Calculated properties

bare alpha-Al$_2$O$_3$ (0001), surface Al atom (bonded to 5 O; 1.5 Å below the adsorbate-free surface's top heavy atom) beside intact adsorbed WF6, adsorbate coverage of 0.73 per nm² by HSE06 ΔSCF on r2SCAN+rVV10 geometries (remark: its lab check passed, but had no case like this; partly dissociated, with a bond stretched by over 18%; at best metastable, as a reacted form is lower; a bond of the surface opens) → ΔE$_B$(Al 2p3/2) relative to the substrate line 0.25 eV